Computed values

We ran r2SCAN on Zn$_2$(SeO$_4$)(TeO$_3$) (space group P2$_1$) and found that its n$_b$ is 1.841, its refractive index for light polarized at θ = 47° from z and φ = 180° from x is 1.851 and its refractive index for light polarized at θ = 43° from z and φ = 0° from x is 1.915. When valence-band holes in tolovkite (IrSbS) (space group P2$_1$3) is calculated with HSE06+SOC, the Seebeck coefficient S at T = 900 K and doping concentration 1e+18 cm⁻³ is 696 uV/K, the Seebeck coefficient S at T = 900 K and doping concentration 1e+19 cm⁻³ is 498 uV/K, the Seebeck coefficient S at T = 900 K and doping concentration 1e+20 cm⁻³ is 303 uV/K and the Seebeck coefficient S at T = 900 K and doping concentration 1e+21 cm⁻³ is 129 uV/K. We ran r2SCAN on TlCuZrS$_3$ (space group Cmcm) (remark: without LO-TO splitting) and found that its highest-frequency Γ mode without LO–TO splitting is 341 cm-1. We ran HSE06+SOC on Cu$_3$PO$_4$ (space group I$\bar{4}$2m) and found that its undoped a-axis Seebeck coefficient at 900 K is -554 uV/K and its S$_c$ (undoped, 900 K) is -691 uV/K.